First-principles data

DFT (PBEsol) gives AgNbO3 (R3c) a net magnetic moment μ of 0.00 μB per atom. DFT (r2SCAN) gives HgLi₂SiO₄ (Pc, monoclinic) an enthalpy of formation of -2.12 eV/atom. RPBE predicts that the (11-20) surface of PuMo6S8 (R-3) has an adsorption energy of CO calculated with the RPBE functional of -1.00 eV. DFT (r2SCAN) predicts that Pt₄CsSi₄ (I4/m, tetragonal) has an enthalpy of formation of -0.67 eV/atom.